compound & symmetry & theory & net spin moment [μB per atom] \\
\hline
TaCoOsBe & F-43m & DFT (r2SCAN) & 0.00 \\